Simulation summary

| compound | system | method | remark | hole barrier (interface that the polarization points toward) [eV] |
|---|---|---|---|---|
| short-circuited MoN(0001)/Pca2_1-ZrO2(001)/MoN(0001) heterostructure with each electrode terminated by its N plane | 8 cation layers, mismatch taken up by straining the NiAs-type MoN, abrupt interfaces, no domain walls, P = 0 taken at cubic fluorite | PBEsol on r2SCAN+rVV10 geometries | the same calculation in HSE06 missed its lab check; the electrode is strained by up to 7.6%; an electrode reconstructed | 0.90 |
| short-circuited MoN(0001)/Pca2_1-Hf0.5Zr0.5O2(001)/MoN(0001) heterostructure with each electrode terminated by its N plane | thickness = 8 cation planes, ordered alloy configuration, misfit strain applied to the NiAs-type MoN electrodes, abrupt interfaces and a single domain assumed, polarization w.r.t. nonpolar cubic fluorite | RPBE on r2SCAN+rVV10 geometries | the same calculation in HSE06 missed its lab check; the electrode is strained by up to 8.1%; an electrode reconstructed | 1.27 |